First-principles data

r2SCAN run on tetragonal HfCuGe2 (P4/nmm) finished: mean energy of a set of vacancies = 1.44 eV